Calculated properties

1. the gas-phase ion-pair formation e⁻ + Hf(NMe2)3(OMe) → Hf(NMe2)2(OMe)⁺ + NMe2⁻ + e⁻: PBE0-D3(BJ)//ωB97X-D3(BJ) (remark: not checked against measurements) thermodynamic threshold energy at 0 K 8.97 eV
2. gas-phase dissociative electron attachment e⁻ + CuCp(PF3) → CuCp⁻ + PF3: B2GP-PLYP-D3(BJ)//ωB97X-D3(BJ) (remark: not checked against measurements; a structure keeps a stray imaginary mode) thermodynamic threshold energy at 0 K 1.30 eV
3. gas-phase EI fragmentation pathway CH2Br + e⁻ → CH2 + Br⁺ + 2e⁻: B2GP-PLYP-D3(BJ)//ωB97X-D3(BJ) (remark: not checked against measurements) thermodynamic threshold energy at 0 K 15.00 eV
4. gas-phase dipolar dissociation e⁻ + AlCl3(OH2) → AlCl3⁻ + H2O⁺ + e⁻: r²SCAN-D4//ωB97X-D3(BJ) (remark: not checked against measurements) thermodynamic threshold energy at 0 K 12.03 eV
5. dissociative electron attachment to gas-phase GeF(OH) producing GeF⁻ and OH: PBE0-D3(BJ)//ωB97X-D3(BJ) (remark: not checked against measurements) thermodynamic threshold energy at 0 K 3.45 eV
6. dissociative ionization of gas-phase AsHBr2 by electron impact to give AsBr2⁺ + H + 2e⁻: r²SCAN-D4//ωB97X-D3(BJ) (remark: not checked against measurements) thermodynamic threshold energy at 0 K 11.04 eV
7. the gas-phase dissociative electron attachment e⁻ + IrF3Cl → IrF2Cl + F⁻: r²SCAN-D4//ωB97X-D3(BJ) (remark: not checked against measurements) thermodynamic threshold energy at 0 K 0.66 eV
8. the gas-phase ion-pair formation e⁻ + Si(iPr)F3 → Si(iPr)F2⁺ + F⁻ + e⁻: r²SCAN-D4//ωB97X-D3(BJ) (remark: not checked against measurements) thermodynamic threshold energy at 0 K 11.07 eV